## tungsten phosphide (W3P) in Pm-3n, no spin
r2SCAN results
shear modulus G: 93 GPa
Young's modulus E: 252 GPa

## PtBiSb in P213
r2SCAN results
shear modulus G: 49 GPa
Young's modulus E: 126 GPa

## CuAl2-type Ta2Ni
r2SCAN results
shear modulus G: 98 GPa
Young's modulus E: 258 GPa

## NaCdF3 in R3c
r2SCAN results
shear modulus G: 21 GPa
Young's modulus E: 57 GPa

## KCo2As2 in I4/mmm
r2SCAN+rVV10 results
shear modulus G: 38 GPa
Young's modulus E: 94 GPa

## Tm2YbMg intermetallic in Fm-3m
PBE results
shear modulus G: 23 GPa
Young's modulus E: 57 GPa

## Si4BiAs5 in Cm
r2SCAN+rVV10 results
shear modulus G: 15 GPa
Young's modulus E: 39 GPa

## CrVN2 in P-6m2
PBE results
shear modulus G: 244.9 GPa
Young's modulus E: 593 GPa

## calcium beryllium silicide (CaBeSi) in P6_3/mmc
r2SCAN results
shear modulus G: 58 GPa
Young's modulus E: 134 GPa

## tungsten nickel boride (WNiB) in Pnma
PBE results
shear modulus G: 161.4 GPa
Young's modulus E: 413 GPa

## Li2EuPb in Fm-3m
r2SCAN+rVV10 results
shear modulus G: 27.1 GPa
Young's modulus E: 64 GPa

## erbium osmium silicide (ErOs3Si2) in Imma
PBE results
shear modulus G: 71 GPa
Young's modulus E: 190 GPa

## ScBC in P6_3/mmc
r2SCAN results
shear modulus G: 224 GPa
Young's modulus E: 509 GPa

## V3AsN in Cmcm
r2SCAN results
shear modulus G: 79.8 GPa
Young's modulus E: 205 GPa

## Li6Cd3As4 in Pmm2
r2SCAN results
shear modulus G: 33 GPa
Young's modulus E: 80 GPa

## K2NiF4-type Rb2MgF4 in I4/mmm
r2SCAN+rVV10 results
shear modulus G: 23 GPa
Young's modulus E: 60 GPa

## MnCoRuSi in F-43m
r2SCAN results
shear modulus G: 116 GPa
Young's modulus E: 299 GPa

## lithium strontium arsenide (LiSrAs) in P4/nmm
r2SCAN results
shear modulus G: 31 GPa
Young's modulus E: 75 GPa

## MgZr2In4Sn intermetallic in I4/mmm
r2SCAN results
shear modulus G: 24 GPa
Young's modulus E: 64 GPa

## Hf4Ni7Ga4 intermetallic in P-43m
PBE results
shear modulus G: 42.9 GPa
Young's modulus E: 117 GPa

## strontium cadmium germanide (SrCdGe) in P6_3/mmc, no spin
r2SCAN results
shear modulus G: 34 GPa
Young's modulus E: 81 GPa

## tantalum rhenium cobalt boride (TaReCo2B2) in Pmn2_1, no spin
r2SCAN results
shear modulus G: 195 GPa
Young's modulus E: 491 GPa

## Ir2ZnSn2 intermetallic in P-3m1
r2SCAN results
shear modulus G: 58 GPa
Young's modulus E: 155 GPa

## barium zinc oxide (BaZnO2) in P3_121
PBE results
shear modulus G: 33 GPa
Young's modulus E: 86 GPa

## Mn2Be3Si in R-3m
r2SCAN results
shear modulus G: 149.9 GPa
Young's modulus E: 305 GPa

## Al4SiC4 in P63mc
PBE results
shear modulus G: 110.3 GPa
Young's modulus E: 267 GPa

## manganese cobalt boride (MnCoB) in P4/mbm
r2SCAN results
shear modulus G: 132 GPa
Young's modulus E: 328 GPa

## molybdenum chromium rhenium boride (MoCrReB6) in P3m1
r2SCAN results
shear modulus G: 254 GPa
Young's modulus E: 598 GPa

## marcasite NaO2
r2SCAN results
shear modulus G: 11 GPa
Young's modulus E: 31 GPa

## thorium silicide (ThSi) in Cmcm
r2SCAN results
shear modulus G: 31 GPa
Young's modulus E: 85 GPa

## ScRuBe4 intermetallic in P-6m2, no spin
r2SCAN results
shear modulus G: 59 GPa
Young's modulus E: 152 GPa

## Mg2PN3 in Cmc2_1
r2SCAN results
shear modulus G: 94 GPa
Young's modulus E: 237 GPa